Calculated properties

| Formula | Symmetry | Functional | Formation energy [eV atom⁻¹] |
|---|---|---|---|
| FeInIrO6 | P3 | r²SCAN+U | -1.27 |
| Ba$_{2}$CaH$_{6}$W | Fm$\bar{3}$m | DFT-r2SCAN | -0.29 |
| Sr4MnO5 | P-1 | r²SCAN+U | -2.76 |
| LiMnO$_{6}$Tc$_{2}$ | R3 | r²SCAN+U | -1.87 |